Computed values

Crystal; Space group; System; Functional; Result
Sc3As2; Pnma; -; DFT-LDA; electronic density of states near the Fermi level (within about 0.4 eV) 0.855 states/eV per atom
Mg2Au3Bi; P4/mmm; As substituting for Bi, 1 in 4; r2SCAN meta-GGA; electronic density of states near the Fermi level (within about 0.4 eV) 0.358 states/eV per atom
Y9Al3N2; P-3m1; neutral Va_Y defect (13-fold site), periodic cell with 28 atoms; r2SCAN meta-GGA; electronic density of states near the Fermi level (within about 0.4 eV) 0.611 states/eV per atom
Sc4GeN3; P63/mmc; Sn substituting for Ge, 25% Sn; GAM; electronic density of states near the Fermi level (within about 0.4 eV) 0.205 states/eV per atom
Ti2Pd2Ni2InAl; P-4m2; Ag substituting for Pd, 1 in 8; SG4; electronic density of states near the Fermi level (within about 0.4 eV) 0.755 states/eV per atom
Co4Al13; Pnnm; -; r2SCAN meta-GGA; electronic density of states near the Fermi level (within about 0.4 eV) 0.291 states/eV per atom
V5S4; I4/m; Cl_S defect, 1 out of 12; DFT-LDA; electronic density of states near the Fermi level (within about 0.4 eV) 0.681 states/eV per atom
IrCo2Al3; P4/mmm; -; rVV10; "electronic density of states near the Fermi level (within about 0.4 eV) 0.366 states/eV per atom; spin polarisation of the electronic states near the Fermi level 15.12 %; max. atomic spin moment ms 0.195 Bohr magnetons"